Simulation summary

compound	space group	case	theory	room-temperature resistivity [uOhm cm]	expt.
ordered ScSe0.5Te0.5	R-3m	-	r2SCAN	72.5	-
Ti3Nb3Al2C4	P3m1	-	PBEsol	37.0	-
Zr4Al3	P6/mmm	-	PBEsol	25.5	resistivity = 105.6 μΩ cm (293 K)
CaZn	Pm-3m	-	r2SCAN	13.9	-
CrB-type YGe	Cmcm	-	PBEsol	25.2	resistivity = 79 μΩ cm (298 K)
MnP-type nickel monosilicide	Pnma	ε = +2.25% along [010], all other strain components zero	PBEsol	8.8	unstrained NiSi (Pnma): resistivity = 20.2 μΩ cm (293 K)
Ag4Sn	C2/m	-	r2SCAN	9.3	Ag4Sn (Mg type (hP2), P63/mmc): resistivity = 58.1 μΩ cm
Os2B3	P63/mmc	-	PBEsol	12.6	-
TaTiMo2	Cmmm	in the TaWMo2 lattice	PBEsol	17.8	-
Ti2NbMoN2	Imm2	in the Ti2VMoN2 lattice	r2SCAN	72.8	-
ZrTaSi	Fmmm	-	PBEsol	27.1	-
HfNbTa2C4	P2/m	-	r2SCAN	25.0	-
BaAu2GaGe	I-4m2	-	PBEsol	24.9	-
Hf2TaNbC4	P2/m	-	r2SCAN	19.9	-
LaRh2Zn4	I4/mmm	on the lattice of LaRh2Cu4	PBEsol	26.0	-
V2W	P-3m1	-	r2SCAN	17.3	-